Crystal & Space group & Case & Theory & Remark & Result \\
\hline
monoclinic GeCSi$_{6}$ & #6 & - & PBE & - & volume per atom 18.0 Å^3/atom \\
cubic SrCaFeTaO$_{6}$ & #216 & - & PBEsol & - & a 7.870 angstrom; volumetric mass density 6.275 g/cc; mean nearest-neighbor separation 2.130 angstrom \\
rhombohedral ordered Cd$_{0.5}$Zn$_{0.5}$O & #160 & pressure: 6 GPa & PBEsol & - & volume change -4.575 % \\
Zr4Cr3N7 & C2/m & -3% uniaxial strain along [100], other dimensions held & PBEsol & - & density of electronic states g(E) within roughly 0.4 eV on either side of the Fermi level 0.344 states/eV per atom; spin polarization P close to the Fermi level -5.65 %; largest on-site spin moment 2.444 Bohr magnetons; strain energy E$_{s}$ 16.33 meV per atom; longitudinal stress in uniaxial tension (+) or compression (−) -16.99 GPa \\
tetragonal CdFe$_{2}$F$_{8}$ & #97 & - & r2SCAN & - & largest on-site spin moment 4.270 Bohr magnetons \\
hexagonal ordered AlSe$_{0.5}$S$_{0.5}$ & #187 & - & LDA & doubtful: it includes the strain energy of another functional's geometry & formation enthalpy -0.81 eV atom⁻¹ \\
cubic HfNF & #216 & ε_[111] = -1.2%, uniaxial & PBEsol & without LO-TO splitting & highest-frequency Γ mode without LO–TO splitting 547 cm⁻¹ \\
MnP-type NiSi & Pnma & +1.2% biaxial strain in the (100) plane & PBE & - & density of electronic states g(E) within roughly 0.2 eV on either side of the Fermi level 0.293 states/eV per atom; strain energy E$_{s}$ 2.875 meV per atom; mean biaxial stress (tension positive) 3.311 GPa \\